{"formula": "CaZnP", "sg": "C2/m, No. 12", "case": "+1% uniaxial strain along [010]", "xc": "evGW0@r2SCAN", "calculated minimum direct energy gap [eV]": 1.547}
{"formula": "BeZn4S3Te2", "sg": "R3m, No. 160", "case": "+2% biaxial strain in the (10-10) plane", "xc": "HSE06", "calculated minimum direct energy gap [eV]": 1.127, "strain energy [meV atom⁻¹]": 6.217, "mean in-plane normal stress in the tension-positive convention [GPa]": 2.207}
{"formula": "aluminum monoxycarbide (Al2CO)", "sg": "R-3m, No. 166", "case": "+0.75% biaxial strain in the (10-10) plane", "xc": "evGW0@PBEsol", "calculated minimum direct energy gap [eV]": 1.899}
{"formula": "BaMgO2", "sg": "P4/nmm", "xc": "LDA", "calculated minimum direct energy gap [eV]": 2.764}
{"formula": "Ga4NPAs2", "sg": "P-4m2", "xc": "PBE0-1/3", "calculated minimum direct energy gap [eV]": 1.925}
{"formula": "hafnon (hafnium silicate)", "case": "+2% biaxial strain in the (100) plane, other dimensions held", "xc": "RS-DDH", "calculated minimum direct energy gap [eV]": 8.242}
{"formula": "Hg3Zn3S4Se2", "sg": "P3m1", "xc": "r2SCAN", "calculated minimum direct energy gap [eV]": 0.634}
{"formula": "NaLi2F3", "sg": "I4/mmm", "xc": "GW (G0W0 from HSE06)", "calculated minimum direct energy gap [eV]": 11.03}